{"formula": "amorphous SiO2 with 4.1 OH per nm²", "case": "band of the symmetric C-H stretch of CH3 bonded to Si (2 modes per cell) at the reacting site after the step O-H* + SiMe3(NC4H8) → O-SiMe2(NC4H8)* + CH4, 1.5 nm² cell", "xc": "r2SCAN+rVV10", "remark": "such values missed their lab check in r2SCAN+rVV10; one small patch, and a learned potential made the glass; the product may have lower forms", "harmonic vibrational frequency (intensity-weighted average) [1/cm]": 3021, "anharmonicity-corrected wavenumber (Morse model) [1/cm]": 2895, "harmonic wavenumber after deuteration (H → D) [1/cm]": 2171}